Computed values

DFT (r2SCAN) gives CoRh3Sb4P4 (space group P1, no. 1) a calculated direct band gap of 0.465 eV.

DFT (PBEsol) predicts that RbCl3 (space group R-3m, no. 166) has a calculated direct band gap of 2.919 eV.

TPSSh gives MgPb3S4 (space group C2/m, no. 12) ((001)-plane biaxial strain: +2%, cell clamped out of plane) a calculated direct band gap of 1.901 eV.

DFT (PBEsol) gives YAgSe2 (space group C2/m, no. 12) (-1.5% equibiaxial strain in (100)) a calculated direct band gap of 1.423 eV.

DFT (r2SCAN) predicts that Ge2N2O (space group Cmc21, no. 36) ([100] axis strained by +1.5%, remaining dimensions unchanged) has a calculated direct band gap of 3.293 eV.

hybrid DFT (HSE06) predicts that LaScAl2O6 (space group P-3m1, no. 164) has a calculated direct band gap of 5.272 eV and an optical transition energy (median) of 10.92 eV.

TPSSh predicts that ordered Cu2ZnSn0.5Ge0.5Se4 (space group C2, no. 5) (under 1 GPa pressure) has a calculated direct band gap of 0.759 eV.

evGW@r2SCAN gives C8H4N2 (space group P21/c) (at 4.5 GPa) a calculated direct band gap of 5.378 eV.